| Compound | Case | Functional | Remark | Result |
|---|---|---|---|---|
| 4H-SiC(0001), with one H on each top Si atom, after replacing 1.0 H per nm² by I | reaction H(surface) + 1/2 I2(g) → I(surface) + 1/2 H2(g), 0.98 nm² cell | HSE06//r2SCAN+rVV10 | r2SCAN+rVV10 missed its lab check on metals; on the hexagonally stacked one of this polytype's two terraces | mean differential reaction energy over the range from zero to this coverage -0.63 eV |
| hydroxylated α-Al2O3(1-102), with 4.1 terminal OH and 4.1 bridging OH per nm², after adsorbing 1.6 HCl per nm² | reaction HCl(g) → HCl(surface, split or whole), 1.22 nm² cell | r2SCAN+rVV10 | not checked against measurements; the starting surface has a lower form | mean differential reaction energy over the range from zero to this coverage -2.33 eV; avg. reaction energy, initial coverage 0.8 nm⁻², final coverage as stated -2.32 eV |
| pristine p(2×2)-reconstructed Si$_{0.5}$Ge$_{0.5}$(100) slab with tilted dimers after O adsorption at 1.6 per nm² | reaction 1/2 O2(g) → O(surface), surface unit cell of 1.23 nm² | HSE06//r2SCAN+rVV10 | r2SCAN+rVV10 missed its lab check on metals; a rebuilt layer, which a real surface needn't reach; one random arrangement of the alloy | mean differential reaction energy over the range from zero to this coverage -3.69 eV; avg. reaction energy, initial coverage 0.8 nm⁻², final coverage as stated -3.73 eV |
| GaAs (110) surface, bare before adsorption, with 17.7 × 10¹⁴ O atoms/cm² adsorbed | reaction H2O(g) → O(surface) + H2(g), surface unit cell of 1.35 nm² | rev-vdW-DF2//r2SCAN+rVV10 | r2SCAN+rVV10 missed its lab check on metals; a rebuilt layer, which a real surface needn't reach | mean differential reaction energy over the range from zero to this coverage 0.04 eV |
| InP (110) surface, bare before adsorption, with 12.2 × 10¹⁴ I atoms/cm² adsorbed | reaction HI(g) → I(surface) + 1/2 H2(g), surface unit cell of 1.47 nm² | RPBE//r2SCAN+rVV10 | r2SCAN+rVV10 missed its lab check on metals; a lower structure may exist; a rebuilt layer, which a real surface needn't reach | mean differential reaction energy over the range from zero to this coverage -0.40 eV |
| Rh(100) + 13.9 F/nm² (adsorbed on the bare surface) | reaction F(g) → F(surface), surface unit cell of 1.15 nm² | rev-vdW-DF2//r2SCAN+rVV10 | r2SCAN+rVV10 missed its lab check | mean differential reaction energy over the range from zero to this coverage -3.66 eV |
| NbN (100) surface, bare before adsorption, with 15.5 × 10¹⁴ H atoms/cm² adsorbed | reaction H(g) → H(surface), surface unit cell of 0.78 nm² | r2SCAN+rVV10 | not checked against measurements; a rebuilt layer, which a real surface needn't reach | mean differential reaction energy over the range from zero to this coverage -2.48 eV |
| initially clean α-MoO$_3$(010) surface with 3.1 O atoms per nm² each replaced by 2 Cl | reaction O(surface) + Cl2(g) → 2 Cl(surface) + 1/2 O2(g), surface unit cell of 1.29 nm² | RPBE//r2SCAN+rVV10 | not checked against measurements; a rebuilt layer, which a real surface needn't reach; the slab may be too thin | mean differential reaction energy over the range from zero to this coverage 0.58 eV |
| initially bare Ir(100), after adsorbing 20.4 F per nm² | reaction HF(g) → F(surface) + 1/2 H2(g), 1.18 nm² cell | r2SCAN+rVV10 | this method missed its lab check; a rebuilt layer, which a real surface needn't reach | mean differential reaction energy over the range from zero to this coverage 0.38 eV |
| Ta(110) + 3.3 O/nm² (adsorbed on the bare surface) | reaction H2O(g) → O(surface) + H2(g), surface unit cell of 0.92 nm² | r2SCAN+rVV10 | this method missed its lab check | mean differential reaction energy over the range from zero to this coverage -2.95 eV |
| initially clean monoclinic WO$_3$(001) with 0.9 × 10¹⁴ O atoms per cm² replaced, each by 2 Cl atoms | reaction O(surface) + 2 HCl(g) → 2 Cl(surface) + H2O(g), surface unit cell of 1.08 nm² | HSE06//r2SCAN+rVV10 | not checked against measurements | mean differential reaction energy over the range from zero to this coverage 0.11 eV |
| Ge(100)-(2×1)-Cl with Cl–Ge–Ge–Cl dimers, after uptake of 6.3 O per nm² | reaction 1/2 O2(g) → O(surface), surface unit cell of 1.28 nm² | RPBE//r2SCAN+rVV10 | r2SCAN+rVV10 missed its lab check on metals; a rebuilt layer, which a real surface needn't reach | mean differential reaction energy over the range from zero to this coverage -1.94 eV; avg. reaction energy, initial coverage 3.1 nm⁻², final coverage as stated -2.09 eV |
| diamond(100)-(2×1), with one H on each dimer atom, after adsorbing 15.8 O per nm² | reaction O(g) → O(surface), surface unit cell of 1.01 nm² | RPBE//r2SCAN+rVV10 | r2SCAN+rVV10 missed its lab check on metals | mean differential reaction energy over the range from zero to this coverage -4.08 eV |
| rearranged bare C54-TiSi$_2$(001) carrying 15.3 adsorbed N per nm² | reaction 1/2 N2(g) → N(surface), surface unit cell of 1.57 nm² | RPBE//r2SCAN+rVV10 | not checked against measurements; a rebuilt layer, which a real surface needn't reach | mean differential reaction energy over the range from zero to this coverage -1.01 eV; avg. reaction energy, initial coverage 11.5 nm⁻², final coverage as stated -1.02 eV |
| W(110) + 10.6 S/nm² (adsorbed on the bare surface) | reaction H2S(g) → S(surface) + H2(g), surface unit cell of 0.85 nm² | rev-vdW-DF2//r2SCAN+rVV10 | r2SCAN+rVV10 missed its lab check | mean differential reaction energy over the range from zero to this coverage -2.41 eV |
| α-quartz SiO2(10-10) with 7.6 vicinal silanols per nm², after replacing 2.3 OH per nm² by Cl | reaction OH(surface) + 1/2 Cl2(g) → Cl(surface) + 1/2 O2(g) + 1/2 H2(g), surface unit cell of 1.31 nm² | HSE06//r2SCAN+rVV10 | not checked against measurements | mean differential reaction energy over the range from zero to this coverage 2.17 eV |
| SrO-ended tetragonal SrTiO$_3$(001) after HF adsorption at 7.4 per nm² on the bare surface | reaction HF(g) → HF(surface, split or whole), surface unit cell of 1.21 nm² | rev-vdW-DF2//r2SCAN+rVV10 | not checked against measurements; a rebuilt layer, which a real surface needn't reach | mean differential reaction energy over the range from zero to this coverage -1.74 eV; avg. reaction energy, initial coverage 5.0 nm⁻², final coverage as stated -1.51 eV |
| hydroxyl-terminated monoclinic-phase ZrO$_2$(001) carrying 7.5 bridging OH groups per nm², after 0.9 OH groups per nm² were each replaced by one F | reaction OH(surface) + HF(g) → F(surface) + H2O(g), surface unit cell of 1.07 nm² | rev-vdW-DF2//r2SCAN+rVV10 | not checked against measurements | mean differential reaction energy over the range from zero to this coverage -0.46 eV |
| Au(111) + 20.6 F/nm² (adsorbed on the bare surface) | reaction 1/2 F2(g) → F(surface), surface unit cell of 0.87 nm² | rev-vdW-DF2//r2SCAN+rVV10 | r2SCAN+rVV10 missed its lab check; a rebuilt layer, which a real surface needn't reach | mean differential reaction energy over the range from zero to this coverage -1.53 eV; avg. reaction energy, initial coverage 13.7 nm⁻², final coverage as stated -1.44 eV |
| Ru(10$\bar{1}$0) + 8.7 F/nm² (adsorbed on the bare surface) | reaction HF(g) → F(surface) + 1/2 H2(g), surface unit cell of 0.92 nm² | rev-vdW-DF2//r2SCAN+rVV10 | r2SCAN+rVV10 missed its lab check; its electronic state is in doubt; r2SCAN+rVV10's magnetism here may be an artefact | mean differential reaction energy over the range from zero to this coverage -0.43 eV |
| clean rutile SnO$_2$(110) surface with 9.3 H nm⁻² adsorbed | reaction H(g) → H(surface), surface unit cell of 1.29 nm² | r2SCAN+rVV10 | not checked against measurements; a rebuilt layer, which a real surface needn't reach; sensitive to the slab's thickness | mean differential reaction energy over the range from zero to this coverage -2.89 eV |
| 3.1 S-for-O substitutions per nm² on initially bare bixbyite Y$_2$O$_3$(111) | reaction O(surface) + H2S(g) → S(surface) + H2O(g), surface unit cell of 1.94 nm² | HSE06//r2SCAN+rVV10 | not checked against measurements | mean differential reaction energy over the range from zero to this coverage -0.15 eV; avg. reaction energy, initial coverage 1.5 nm⁻², final coverage as stated 0.03 eV |
| Ag(111) + 1.2 F/nm² (adsorbed on the bare surface) | reaction HF(g) → F(surface) + 1/2 H2(g), surface unit cell of 0.86 nm² | r2SCAN+rVV10 | this method missed its lab check | mean differential reaction energy over the range from zero to this coverage -0.11 eV |
| Cu(100) + 23.7 F/nm² (adsorbed on the bare surface) | reaction 1/2 F2(g) → F(surface), surface unit cell of 1.01 nm² | RPBE//r2SCAN+rVV10 | r2SCAN+rVV10 missed its lab check; a rebuilt layer, which a real surface needn't reach | mean differential reaction energy over the range from zero to this coverage -2.22 eV; avg. reaction energy, initial coverage 15.8 nm⁻², final coverage as stated -2.06 eV |